We ran AM05 on TiN (Fm-3m) (on the lattice of ZrN) (remark: without LO-TO splitting) and found that its highest optical phonon frequency at Γ is 262 cm⁻¹.

When an atomically thin sheet of MoS2 (+2% uniaxial strain along a shortest lattice vector, other dimensions held) is calculated with PBE (remark: without LO-TO splitting), the highest optical phonon frequency at Γ is 454 cm⁻¹.

We ran WC on hexagonal close-packed Ru (-3.6% biaxial strain in the (11-20) plane, other dimensions held) (remark: without LO-TO splitting) and found that its highest optical phonon frequency at Γ is 341 cm⁻¹.

When Sn3N4 (P31c) is calculated with MACE-MPA-0 (machine-learned potential) (remark: without LO-TO splitting), the highest optical phonon frequency at Γ is 698 cm⁻¹.